We ran r2SCAN on monoclinic Ba₂Pd₆SnGe [C2/m] and found that its nearest neighbours (Pd–Ge) is 2.48 Å, its nearest neighbours (Pd–Sn) is 2.65 Å and its nearest neighbours (Ba–Pd) is 3.23 Å.
When Ta3RuAl2C [Fd-3m] is calculated with r2SCAN, the nearest neighbours (Ta–C) is 2.20 Å and the nearest neighbours (Ru–Al) is 2.53 Å.
When YZn3 [Cmcm] is calculated with r2SCAN, the nearest neighbours (Zn–Zn) is 2.50 Å and the nearest neighbours (Y–Zn) is 2.99 Å.
We ran r2SCAN on orthorhombic Ni₉GaB₈ [Cmcm] and found that its nearest neighbours (B–B) is 1.72 Å, its nearest neighbours (Ni–B) is 2.06 Å and its nearest neighbours (Ni–Ga) is 2.42 Å.
When EuFe4Al8 [I4/mmm] is calculated with r2SCAN, the nearest neighbours (Fe–Fe) is 2.51 Å, the nearest neighbours (Fe–Al) is 2.54 Å and the nearest neighbours (Eu–Al) is 3.01 Å.
We ran r2SCAN+rVV10 on Fr2Rh3Se4 [Fmmm] and found that its nearest neighbours (Rh–Se) is 2.45 Å and its nearest neighbours (Fr–Se) is 3.66 Å.
When monoclinic Ba₆Pd₂HBr₃ [C2/m] is calculated with r2SCAN+rVV10, the nearest neighbours (Ba–H) is 3.04 Å, the nearest neighbours (Ba–Pd) is 3.11 Å and the nearest neighbours (Ba–Br) is 3.45 Å.
We ran r2SCAN+U on cubic NaNpF₆ [Fm3̄m] and found that its nearest neighbours (Np–F) is 2.07 Å and its nearest neighbours (Na–F) is 2.28 Å.
When Nb2MoPd [P4/mmm] is calculated with r2SCAN, the nearest neighbours (Nb–Mo) is 2.74 Å and the nearest neighbours (Nb–Pd) is 2.83 Å.
We ran r2SCAN on monoclinic HfZr₂Ni₃PdAs₄ [Pm] and found that its nearest neighbours (Ni–As) is 2.34 Å, its nearest neighbours (Pd–As) is 2.50 Å, its nearest neighbours (Zr–As) is 2.61 Å and its nearest neighbours (Hf–As) is 2.72 Å.
We ran r2SCAN on tetragonal Ag₄In₃ [I4/mmm] and found that its nearest neighbours (Ag–In) is 2.86 Å.
We ran r2SCAN+rVV10 on triclinic C₁₅H₁₀BrFO [P1̄] and found that its nearest neighbours (C–H) is 1.08 Å, its nearest neighbours (C–O) is 1.23 Å, its nearest neighbours (C–C) is 1.35 Å, its nearest neighbours (C–F) is 1.35 Å and its nearest neighbours (C–Br) is 1.90 Å.
When La3Sb2Se [Fddd] is calculated with r2SCAN+rVV10, the nearest neighbours (La–Se) is 3.15 Å and the nearest neighbours (La–Sb) is 3.19 Å.
When CaLa2Pd9 [R-3m] is calculated with r2SCAN, the nearest neighbours (Pd–Pd) is 2.68 Å, the nearest neighbours (La–Pd) is 3.05 Å and the nearest neighbours (Ca–Pd) is 3.12 Å.
When orthorhombic Cu₂SnP [Pmmn] is calculated with r2SCAN, the nearest neighbours (Cu–P) is 2.38 Å and the nearest neighbours (Cu–Sn) is 2.74 Å.
When orthorhombic Y₂Mg₃Ga₄ [Cmce] is calculated with r2SCAN, the nearest neighbours (Mg–Ga) is 2.66 Å and the nearest neighbours (Y–Ga) is 3.10 Å.